Simulation summary

Crystal; System; Method; Remark; Result
vacancy-compensated Zn-doped wurtzite Al0.67Sc0.33N (Zn on 6.25% of cation sites, vacancies on 2.08% of N sites); no applied stress, one quasirandom Al29Sc16Zn3N47 supercell, single-domain homogeneous reversal by way of the h-BN-type structure; r2SCAN+rVV10; -; "spontaneous polarization (half the charge switched along c) 106.2 μC/cm²; mean travel of the anions relative to the cations 1.040 Å; effective charge of an anion over its travel -3.03 e"
polar orthorhombic (Pca21) Hf0.5Zr0.5O2; biaxially strained (0%) (111) film, single Hf16Zr16O64 SQS, coherent polarization reversal by exchange of the polar and nonpolar spacer layers; r2SCAN+rVV10; not checked against measurements; "spontaneous polarization (half the charge switched along c) 53.8 μC/cm²; spontaneous polarization (normal to the film) 31.4 μC/cm²"
wurtzite ZnO; stress-free, uniform polarization reversal through the layered hexagonal structure; PBEsol; -; spontaneous polarization (half the charge switched along c) 85.6 μC/cm²
Al0.67Sc0.33N (wurtzite), B content 16.7% of cation sites; (0001) film, +2% biaxial strain, Al24Sc16B8N48 SQS cell, homogeneous polarization switching via the h-BN-like structure; r2SCAN; -; spontaneous polarization (half the charge switched along c) 89.8 μC/cm²
wurtzite AlN with Sc on 41.7% of the cation sites, with the dopants filling adjacent basal planes in turn; stress-free, Al28Sc20N48 cell, uniform polarization reversal through the layered hexagonal structure; PBEsol; -; spontaneous polarization (half the charge switched along c) 113.2 μC/cm²
Al0.67Sc0.33N (wurtzite), Y content 16.7% of cation sites; no applied stress, one quasirandom Al24Sc16Y8N48 supercell, single-domain homogeneous reversal by way of the h-BN-type structure; r2SCAN; -; spontaneous polarization (half the charge switched along c) 91.5 μC/cm²
vacancy-compensated Zn-doped wurtzite GaN (Zn on 12.5% of cation sites, vacancies on 4.17% of N sites); no applied stress, one quasirandom Ga42Zn6N46 supercell, single-domain homogeneous reversal by way of the h-BN-type structure; PBEsol; -; spontaneous polarization (half the charge switched along c) 124.9 μC/cm²
AlN (wurtzite), B content 8.33% of cation sites; (0001) film, +2% biaxial strain, Al44B4N48 SQS cell, homogeneous polarization switching via the h-BN-like structure; r2SCAN; -; spontaneous polarization (half the charge switched along c) 129.6 μC/cm²